DFT results

Calculations on FeCo7 (P4/mmm) with DFT-r2SCAN yield a cell volume per atom of 10.9 Å^3/atom. With DFT-PBEsol, we obtain for Ti2W3 (R-3m) a near-Fermi-level density of states (DOS, window half-width ≈ 0.2 eV) of 1.134 states/eV per atom. Calculations on Cs2MoBr5I (I4mm) with DFT-r2SCAN yield a theoretical density of 4.387 g/cm³, an average nearest-neighbor distance ⟨dNN⟩ of 2.869 Å, a lattice parameter a of 7.722 Å, a unit cell dimension c of 11.28 Å and an average distance from the Cs site to its 12 nearest neighbors of 3.907 Å. Calculations on Mg4CoCu3 (P4/mmm) with DFT-r2SCAN yield a bulk modulus of 75 GPa.